InGaPSb (P222_1, No. 17), +1% biaxial strain parallel to (001) / PET-OMat-S+D3(BJ) (machine-learned potential) / volume: 27 Å³/atom